ωB97M-V//r2SCAN+rVV10 run on amorphous SiO2 with 4.1 OH per nm², reaction O-[C5H13O2Si]* + HfI4 → O-HfI3* + [C5H13O2Si]I at a full inhibitor layer of trimethoxy(propyl)silane (bound by Si(nPr)(OMe)3 + H* → SiC5H13O2* + CH4O; 2.8 per nm²), 1.45 nm² cell (remark: not checked against measurements; a higher saddle may lie on the way; an unconfirmed saddle; one patch of a glass that a learned potential made; the slab has a lower form) finished: energy of the transition state with respect to the separated reactants = 1.93 eV, activation energy from the adsorbed state = 2.54 eV
rev-vdW-DF2//r2SCAN+rVV10 run on bare (110) face of tungsten, reaction HfI4 → HfI3* + I* at a full inhibitor layer of acetic acid (bound by AcOH → C2H3O2* + ½ H2; 7.4 per nm²), less one molecule per cell,, cell footprint 1.48 nm² (remark: not checked against measurements; the inhibitors move aside, over an unknown barrier) finished: energy of the transition state with respect to the separated reactants = 1.20 eV, activation energy from the adsorbed state = 1.67 eV, transition-state energy difference between the inhibited and uninhibited surfaces (inhibited − uninhibited, each at its best site) = 5.90 eV, reaction energy from the separated reactants to the adsorbed products = 1.14 eV
optB88-vdW//r2SCAN+rVV10 run on bare Cu(111), reaction [C6H5S]* + Ru(EtCp)2 → EtCp* + [C6H5S]Ru(EtCp) (Ru(EtCp)2 = bis(ethylcyclopentadienyl)ruthenium) at a full inhibitor layer of benzenethiol (bound by PhSH → C6H5S* + ½ H2; 5.4 per nm²), less one molecule per cell,, 1.48 nm² cell (remark: not checked against measurements; a higher saddle may lie on the way; an inhibitor lifts off the surface, over an unknown barrier; from a constrained structure, not a true saddle) finished: energy of the transition state with respect to the separated reactants = 2.49 eV, activation energy from the adsorbed state = 3.24 eV
optB88-vdW//r2SCAN+rVV10 run on hydroxylated monoclinic ZrO2(-111) with 4.5 bridging OH nm⁻², reaction O-H* + butanal → O-(butanal·H)*, cell footprint 1.33 nm² (remark: r2SCAN+rVV10 missed its lab check on barriers) finished: energy of the transition state with respect to the separated reactants = -0.46 eV
r2SCAN+rVV10 run on amorphous Si3N4 with 4.3 NH2 and 4.3 NH per nm², carrying the product of Mo(C6H6)2 → Mo(C6H6)* + C6H6, reaction Mo(C6H6)* + H2 → Mo(H2)* + C6H6 (with the co-reactant's H-H bond parted), cell footprint 1.16 nm² (remark: not checked against measurements; a higher saddle may lie on the way; a lower path may exist; a structure isn't fully relaxed; its edge-sharing tetrahedra may be unusually reactive; its electronic state is in doubt; one patch of a glass that a learned potential made; the precursor's own reaction is doubtful; the products lie above the transition state; the saddle may be that of another motion; the slab has a lower form) finished: energy of the transition state with respect to the separated reactants = 1.83 eV
rev-vdW-DF2//r2SCAN+rVV10 run on bare (110) face of molybdenum, reaction MoOF4 → MoF4* + O* at a full inhibitor layer of aniline (bound by aniline → C6H6N* + ½ H2; 2.6 per nm²), cell footprint 1.54 nm² (remark: not checked against measurements; an unconfirmed saddle) finished: energy of the transition state with respect to the separated reactants = -0.22 eV, transition-state energy difference between the inhibited and uninhibited surfaces (inhibited − uninhibited, each at its best site) = 3.26 eV
r2SCAN+rVV10 run on amorphous Al2O3 with 7.2 OH per nm², reaction [C4H10O3P]* + Ru(tmm)(CO)3 → [C4H10O3P]Ru(tmm)(CO)2* + CO (Ru(tmm)(CO)3 = tricarbonyl(trimethylenemethane)ruthenium) at a full inhibitor layer of butylphosphonic acid (bound by BuPO3H2 + OH* → PC4H10O3* + H2O; 5.4 per nm²), less one molecule per cell,, 1.11 nm² cell (remark: not checked against measurements; one patch of a glass that a learned potential made; the reference layer relaxed to a lower form; the slab has a lower form) finished: energy of the transition state with respect to the separated reactants = 1.13 eV, activation energy from the adsorbed state = 1.73 eV, reaction energy from the separated reactants to the adsorbed products = 0.95 eV, reaction energy to the fully separated products, referenced to the separated reactants = 1.24 eV
rev-vdW-DF2//r2SCAN+rVV10 run on bare (0001) face of ruthenium, reaction Ru(acac)2(CO)2 → Ru(acac)2(CO)* + CO* (Ru(acac)2(CO)2 = bis(acetylacetonato)dicarbonylruthenium) at a full inhibitor layer of aniline (bound by aniline → C6H6N* + ½ H2; 1.9 per nm²), cell footprint 1.57 nm² (remark: not checked against measurements) finished: energy of the transition state with respect to the separated reactants = -1.77 eV, activation energy from the adsorbed state = 0.18 eV, transition-state energy difference between the inhibited and uninhibited surfaces (inhibited − uninhibited, each at its best site) = 1.22 eV, reaction energy from the separated reactants to the adsorbed products = -2.01 eV
optB88-vdW//r2SCAN+rVV10 run on bare TiSi2 (C54) (001), reaction MoCl5 → MoCl4* + Cl* at a full inhibitor layer of acetic acid (bound by AcOH → C2H3O2* + H*; 3.2 per nm²), cell footprint 1.57 nm² (remark: not checked against measurements; an unconfirmed saddle; the slab has a lower form) finished: energy of the transition state with respect to the separated reactants = -1.55 eV, activation energy from the adsorbed state = 0.12 eV, transition-state energy difference between the inhibited and uninhibited surfaces (inhibited − uninhibited, each at its best site) = 5.25 eV
HSE06-D3(BJ)//r2SCAN+rVV10 run on amorphous WO3 with an OH density of 4.1 nm⁻², as a model of native W oxide, reaction O-H* + HfCl4 → O-HfCl3* + HCl at a full inhibitor layer of bis(dimethylamino)dimethylsilane (bound by SiMe2(NMe2)2 + 2 H* → SiC4H13N* + C2H7N; 2.0 per nm²), less one molecule per cell,, cell footprint 1.46 nm² (remark: not checked against measurements; an unconfirmed saddle; one patch of a glass that a learned potential made) finished: energy of the transition state with respect to the separated reactants = -1.47 eV, activation energy from the adsorbed state = 0.59 eV, transition-state energy difference between the inhibited and uninhibited surfaces (inhibited − uninhibited, each at its best site) = -0.61 eV
r2SCAN+rVV10 run on amorphous Si36N22C28H54 (SiCN:H, [H] = 39 at.%), reaction Si-H + CH3OH → Si-OCH3 + H2 of one molecule with one Si-H bond, at a 1.5 Å scissile bond chosen as representative, where the attacked silicon has 1 H, 1 N and 2 C ligands and the leaving hydrogen binds 1 Si (remark: barely checked against measurements; the glass is a bond-switching model; probably about 0.2 eV too low, to judge by coupled cluster on molecules) finished: E_TS (vs. free gas + empty glass) = 1.40 eV, activation energy relative to the molecule's lowest-energy state next to the bond = 2.00 eV
r2SCAN+rVV10 run on clean TiN(100), reaction [C2H5O]* + Ru(PhEt)(Et-chd) → [C2H5O]Ru(PhEt)* + Et-chd (Ru(PhEt)(Et-chd) = (1-ethyl-1,4-cyclohexadiene)(ethylbenzene)ruthenium) at a full inhibitor layer of ethanol (bound by EtOH → C2H5O* + ½ H2; 6.7 per nm²), less one molecule per cell,, cell footprint 1.78 nm² (remark: not checked against measurements; from a constrained structure, not a true saddle) finished: energy of the transition state with respect to the separated reactants = 3.35 eV
r2SCAN on r2SCAN+rVV10 geometries run on a-HfO2, reaction Hf-O + H2 → Hf-H + H-O of one molecule with one Hf-O bond, site-averaged over 3 representative bonds (remark: barely checked against measurements; a learned potential made the glass; probably about 0.2 eV too low, to judge by coupled cluster on molecules; the search is unsure in glasses with a metal; at some sites the attacked bond doesn't fully break; at some sites a higher saddle may lie on the way) finished: E_TS (vs. free gas + empty glass) = 2.39 eV
RPBE//r2SCAN+rVV10 run on fivefold site of ScF3(100), ligand transfer F* + BCl3 → Cl* + BFCl2, which hands Cl to a top Sc atom (originally bonded to 5 F), simulation cell with a 1.62 nm² cross-section parallel to the surface (remark: r2SCAN+rVV10 missed its lab check on barriers; a higher saddle may lie on the way; a lower path may exist; the saddle covers only a later part of the step) finished: E_TS − E_separated reactants = 0.26 eV
r2SCAN on r2SCAN+rVV10 geometries run on hydrogenated a-SiC containing 42 atom % H (Si40C44H60 supercell), reaction Si-C + H2 → Si-H + H-C of one molecule with one Si-C bond, at one 1.97 Å bond picked for a low transition state, with the attacked Si bonded to 3 C and 1 Si, and the leaving C to 2 H and 2 Si at angles of 103°, 110° and 130° to the bond (remark: barely checked against measurements; the glass is a bond-switching model; other bonds change too; probably about 0.2 eV too low, to judge by coupled cluster on molecules) finished: E_TS (vs. free gas + empty glass) = 1.99 eV, activation energy relative to the molecule's lowest-energy state next to the bond = 1.16 eV
optB88-vdW//r2SCAN+rVV10 run on Cu native-oxide surrogate, Cu2O(100) with 5.6 bridging OH per square nanometer, reaction O-[C3H9Si]* + HfCl4 → O-HfCl3* + [C3H9Si]Cl at a full inhibitor layer of (dimethylamino)trimethylsilane (bound by SiMe3(NMe2) + H* → SiC3H9* + C2H7N; 2.8 per nm²), cell footprint 1.43 nm² (remark: not checked against measurements) finished: energy of the transition state with respect to the separated reactants = 1.79 eV, activation energy from the adsorbed state = 2.28 eV
PBE0-D3(BJ) on r2SCAN+rVV10 geometries run on Si28B6P4O75 model of BPSG with three B and two P for every 14 Si, reaction B-O + HF → B-F + H-O of one molecule with one B-O bond, min. found across such bonds (remark: barely checked against measurements; the glass is a bond-switching model; probably about 0.2 eV too low, to judge by coupled cluster on molecules; the molecule may have easier ways to react; the attacked bond doesn't fully break) finished: E_TS (vs. free gas + empty glass) = 0.67 eV
rev-vdW-DF2//r2SCAN+rVV10 run on a-MoO3 with 4.1 OH/nm² (Mo native oxide model), reaction Ru(tmm)(CO)3 → Ru(tmm)(CO)2* + CO (Ru(tmm)(CO)3 = tricarbonyl(trimethylenemethane)ruthenium) at a full inhibitor layer of 3-hexyne (bound by hexyne + H* → C6H11*; 2.7 per nm²), cell footprint 1.46 nm² (remark: not checked against measurements; an unconfirmed saddle; one patch of a glass that a learned potential made) finished: energy of the transition state with respect to the separated reactants = 1.55 eV, activation energy from the adsorbed state = 2.03 eV, transition-state energy difference between the inhibited and uninhibited surfaces (inhibited − uninhibited, each at its best site) = 0.34 eV
rev-vdW-DF2//r2SCAN+rVV10 run on H-terminated Si(100)-(2×1), one H per surface dimer atom, reaction Si-H* + Hf(NMe2)4 → Si-NMe2* + HfH(NMe2)3 (Hf(NMe2)4 = tetrakis(dimethylamido)hafnium) at a full inhibitor layer of butylphosphonic acid (bound by BuPO3H2 + H* → PC4H10O3* + H2; 5.1 per nm²), cell footprint 1.18 nm² (remark: not checked against measurements; a surface atom is drawn up, over an unknown barrier; from a constrained structure, not a true saddle; other bonds change too) finished: energy of the transition state with respect to the separated reactants = 5.05 eV, activation energy from the adsorbed state = 5.66 eV
ωB97M-V//r2SCAN+rVV10 run on a-Ta2O5 slab with 4.7 surface OH per nm², reaction HfI4 → HfI3* + I*, cell footprint 1.27 nm² (remark: r2SCAN+rVV10 missed its lab check on barriers; a lower path may exist; one patch of a glass that a learned potential made; the saddle covers only part of the step; the slab has a lower form) finished: energy of the transition state with respect to the separated reactants = -2.01 eV